Calculated properties

orthorhombic GaAlCoIr2HfTi2 (I2_12_12_1) by DFT (LDA) (remark: doubtful: it includes the strain energy of another functional's geometry) → mixing energy relative to Ti2HfIr2CoAl2 and Ti2HfIr2CoGa2 in the P-4m2 structure 3.371 meV atom⁻¹